First-principles data

Calculations on Tl2Re3S6 [C2/c] (gap: own, wavelength: 2000, pitch: 900, height: 1000) with Meep, on r²SCAN+rVV10 yield a metalens zone efficiency at 2000 nm of 85.5 %.